Computed values

We ran MACE-MPA-0 (machine-learned potential) on zirconium tin oxide (ZrSn3O8) (space group I-42m, #121) and found that its formation energy from the elements is -2.12 eV atom⁻¹.
When FeCo4Ge (space group C2/m) is calculated with PBEsol+DMFT, the maximum dynamically screened moment of a d shell in the paramagnetic state is 1.512 Bohr magnetons, the maximum instantaneous local moment of a d shell is 2.212 Bohr magnetons and the ratio of the quasiparticle effective mass to the band mass is 2.284.
We ran HSEsol on a neutral Te vacancy (VTe) (4-fold site) in a sheet of tantalum manganese telluride (TaMnTe2) (32 atoms/cell) and found that its largest local spin magnetic moment μ_spin is 3.558 Bohr magnetons.
When Ni2Nb4S8TeSe3 (space group P1) is calculated with r2SCAN (remark: doubtful: it includes the strain energy of another functional's geometry), the mixing enthalpy with respect to C2/m NiNb2S4Se2 and C2/m NiNb2S4Te2 is -0.104 meV/atom.
When a neutral Bi-on-Te antisite (3-fold site) in a sheet of Bi2Sb2Se3Te3 (20-atom cell, from the pure elements) is calculated with LDA (remark: doubtful: it includes the strain energy of another functional's geometry), the E_form is 1.45 eV.
As measured, CdSiP2 (I-42d) has a smallest direct gap of 2.65 eV (298 K). When cadmium silicon phosphide (space group I-42d, #122) is calculated with HSE06, the calculated Eg^dir is 2.015 eV.
When hafnium indium nitride (Hf2InN) (space group R3m, #160) is calculated with r2SCAN+SOC (remark: doubtful: it includes the strain energy of another functional's geometry), the formation energy from the elements is -1.12 eV atom⁻¹.
We ran BEEF-vdW on Mg-site Ca (CaMg) (next to 8 Pt and 4 Zn) in ordered Mg0.75Zn0.25Pt (space group C2/m, #12) (1 out of 12) and found that its density of electronic states g(E) within roughly 0.4 eV on either side of the Fermi level is 0.247 states/eV per atom.